| Compound | Symmetry | System | Theory | Result |
|---|---|---|---|---|
| K2NaSnAs2 | Ibam | - | r2SCAN+rVV10 | Sn–As nearest-neighbor distance 2.81 Å; Na–As nearest-neighbor distance 2.98 Å; K–As nearest-neighbor distance 3.37 Å |
| Hf₄FeCoP₂ | Pm | - | r2SCAN | ρλ along the worst axis 39.5 ×10⁻¹⁶ Ω m² |
| C7H8KNO3 | P21/c | - | r2SCAN+rVV10 | magnitude of the N quadrupole coupling constant 3.89 MHz; highest N NQR frequency 3.22 MHz |
| SrNiGe₂ | Cmcm | - | r2SCAN | ρλ along the worst axis 25.2 ×10⁻¹⁶ Ω m² |
| Ba6RhPtAu | P-31c | - | r2SCAN | N(EF) including spin-orbit coupling 0.56 per eV per atom |
| V₂CuAl | P4/mmm | - | r2SCAN | absorption cross section per particle volume (C_abs/V) for a small sphere immersed in water, 400 to 700 nm 9.7 μm²/μm³; absorption cross section per particle volume (C_abs/V) for a small sphere immersed in water, 700 to 1350 nm 4.8 μm²/μm³ |
| Fe₂Ru₂Ir₅ | C2/m | ruthenium-99 Mössbauer spectra | r2SCAN | chemical isomer shift of Ru relative to ruthenium metal -0.08 mm/s; signed quadrupole coupling constant (QCC) of Ru 0.05 mm/s; electric field gradient Vzz at Ru 0.70 ×10²¹ V/m²; ruthenium electric field gradient (EFG) asymmetry parameter 0.41 |
| BaLaMg₂Rh | P4/mmm | - | r2SCAN | bare conduction-electron plasma energy Ep 3.83 eV; minimum unscreened ħω_p over polarizations 3.68 eV; position of the lowest plasmon resonance 11.06 eV; solar absorptivity of the opaque material 50 %; VLT (10 nm film) 33 %; width of the hyperbolic region 0.00 eV |